Calculated properties

## zincblende BeS, manganese-for-beryllium substitution, 1 in 27
r2SCAN+rVV10 results
net spin moment of the cell: 5 μB
largest spin moment on one atom: 4.164 μB

## Ta₈Ag [I4/mmm, No. 139]
EAM (force field) results
remark: without LO-TO splitting
highest zone-center phonon: 160 cm-1

## BaIrPdO₆ [P312, No. 149], neutral interstitial barium, 27-atom cell, from the pure elements
DFT (PBEsol) results
remark: doubtful
formation energy: -3.66 eV

## In₂SiS₂Se [P1̄, No. 2]
hybrid DFT (HSE06) results
calculated band gap: 1.72 eV

## HfZr3Se4H8 [R3m]
DFT (PBEsol) results
elastic Debye temperature: 472.2 K

## Ta₃TiVC₅ [I4mm, No. 107]
DFT (PBEsol) results
density of states within about 0.4 eV of the Fermi level: 0.386 states/eV per atom

## ordered Ba₀.₅Sr₁.₅Zn [C2/m, No. 12], neutral missing zinc atom (site 1 of 2), 36-atom cell, from the pure elements
hybrid DFT (HSE06) results
remark: doubtful: it includes the strain energy of another functional's geometry
formation energy: 0.57 eV

## ordered Zr₃In₀.₇₅Ga₀.₂₅ [P4/mmm, No. 123], neutral missing zirconium atom (site 2 of 5), 32-atom cell
DFT (r2SCAN) results
density of states within about 0.4 eV of the Fermi level: 0.893 states/eV per atom

## NbSn₄S₆Se₄ [P3m1, No. 156], phosphorus-for-selenium substitution (site 3 of 4), 1 in 12
r2SCAN+D3(BJ) results
lattice constant a: 3.656 Å
lattice constant c: 30.28 Å
mean distance from the doped site to its 3 nearest neighbours: 2.584 Å
change in volume per atom: -0.511 %

## Cu8Ge [I4/mmm]
DFT (PBEsol) results
lattice constant a: 7.626 Å
lattice constant c: 3.621 Å

## Pt₃Ni₅ [Cmmm, No. 65]
DFT (r2SCAN) results
density of states within about 0.4 eV of the Fermi level: 1.119 states/eV per atom
spin polarisation near the Fermi level: -63.39 %
largest spin moment on one atom: 0.853 μB

## CuGaW₂O₈ [C2/c, No. 15], fluorine-for-oxygen substitution (next to 1 Cu and 2 W), 1 in 32
DFT (r2SCAN) results
lattice constant a: 9.219 Å
lattice constant b: 11.36 Å
lattice constant c: 4.945 Å
mean distance from the doped site to its 3 nearest neighbours: 2.163 Å
change in volume per atom: 0.645 %